First-principles data

- CaZnCoF6 in P-31c, #163: r2SCAN+U net moment 0.33 μB per atom
- Mg14VGa in Amm2, #38: DFT (r2SCAN) net moment 0.00 μB per atom
- AmSiF7 in P21, #4: DFT (r2SCAN) net moment 0.67 μB per atom
- Sc2HfZn3 in P-3m1, #164: DFT (r2SCAN) net moment 0.00 μB per atom
- Cs4Pa3O10 in I4/mmm, #139: DFT (r2SCAN) net moment 0.00 μB per atom
- Gd3Mg3CuAl2 in P-62m: DFT (r2SCAN) net moment 0.00 μB per atom
- V4Cr3Pt in P4/mmm: DFT (r2SCAN) net moment 0.02 μB per atom
- Cu11V6O26 in P-1: DFT (r2SCAN) net moment 0.00 μB per atom
- NbV4Ni4P4 in I4/m: DFT (r2SCAN) net moment 0.00 μB per atom
- Sr5Bi3 in P63/mcm, #193: r2SCAN+rVV10 net moment 0.12 μB per atom
- BaTc(PO4)2 in C2/m, #12: DFT (r2SCAN) net moment 0.00 μB per atom
- NiSb2O4 in P42/mbc: r2SCAN+U net moment 0.00 μB per atom
- MnAl2Se2S2 in C2: DFT (r2SCAN) net moment 0.00 μB per atom
- Ti3S4 in Cmmm, #65: DFT (r2SCAN) net moment 0.00 μB per atom
- K3PaU2O9 in P-3m1: DFT (r2SCAN) net moment 0.00 μB per atom
- FrKMnBr4 in P21/m, #11: r2SCAN+U+rVV10 net moment 0.00 μB per atom
- Rb2TlNpBr6 in P21/c, #14: r2SCAN+rVV10 net moment 0.40 μB per atom
- NiInS2 in Cc, #9: DFT (r2SCAN) net moment 0.25 μB per atom
- CaY3 in P4/mmm, #123: DFT (r2SCAN) net moment 0.00 μB per atom
- Cu11Mn13O32 in C2/m, #12: r2SCAN+U net moment 0.68 μB per atom
- PbVI4 in C2/m, #12: r2SCAN+U+rVV10 net moment 0.50 μB per atom
- Mn3Fe in P4/mmm, #123: DFT (r2SCAN) net moment 1.54 μB per atom
- Mg2ZrCo9 in R-3m, #166: DFT (r2SCAN) net moment 1.15 μB per atom
- MgUI6 in P-31m: r2SCAN+rVV10 net moment 0.00 μB per atom